First-principles data

DFT-PBE gives a substitutional nitrogen impurity at the oxygen site (next to 2 Hf) in HfZrO4 (HZO) (P-4m2, tetragonal) (doped with 25% nitrogen and biaxially strained by -1% in the (001) plane) (remark: doubtful: the moment doesn't fit the electron count, so bands are partly filled on this k-mesh) a net spin moment of the cell of 0.545 μB and a largest spin moment on one atom of 0.244 μB. PBE+D3 predicts that Zn substituting for In in InGa2AlO6 (R3) (1 in 4) (remark: doubtful: a missing or small moment may come from starting with too little spin, or none) has a net spin moment of the cell of 0.000 μB and a largest spin moment on one atom of 0.000 μB. DFT-HSE06 gives a substitutional tantalum impurity at the titanium site in Ti2PbSrO6 (P4mm, tetragonal) (25% Ta doping) (remark: doubtful) a net spin moment of the cell of 0.250 μB and a largest spin moment on one atom of 0.080 μB. DFT (LDA) predicts that a substitutional iodine impurity at the sulfur site (next to 1 Pt and 2 Zr) in a sheet of PtZrS2Se2 (12.5% I doping) (remark: doubtful: the moment doesn't fit the electron count, so bands are partly filled on this k-mesh) has a net spin moment of the cell of 0.517 μB and a largest spin moment on one atom of 0.081 μB. DFT-PBEsol predicts that Ca substituting for Y in YInGa2N4 (I-4) (1 in 4) has a net spin moment of the cell of 1 μB and a largest spin moment on one atom of 0.165 μB. PBE+D3(BJ) predicts that a substitutional tin impurity at the bismuth site in demicheleite-(Br) (bismuth sulfobromide) (Pnma, orthorhombic) (substituted fraction x = 1/8) has a net spin moment of the cell of 1 μB and a largest spin moment on one atom of 0.251 μB. PBE+D3(BJ) gives Hg substituting for Ga (site 2 of 4) in Ga4TeSe2S (P3m1) (1 in 16) (remark: doubtful: the moment doesn't fit the electron count, so bands are partly filled on this k-mesh) a net spin moment of the cell of 0.587 μB and a largest spin moment on one atom of 0.028 μB. DFT-r2SCAN predicts that Fe substituting for Al in AlIn3N4 (P-43m) (1 in 4) has a net spin moment of the cell of 5 μB and a largest spin moment on one atom of 3.618 μB.